DFT results

Within rev-vdW-DF2, distorted cubic TaN(100), bare, with adsorbed WCl6 (undissociated, 0.65 molecules/nm²) (remark: the thin slab distorts; the surface is metastable, as it has a lower form; at best metastable, as a reacted form is lower in r2SCAN+rVV10) is found to have a shortest Cl-Ta bond length between adsorbate and surface of 2.49 Å.